Calculations on Cr3GaC2 (chromium gallium carbide) in P63/mmc (non-spin-polarized) with DFT-r2SCAN yield a cell volume per atom of 10.2 Å³/atom.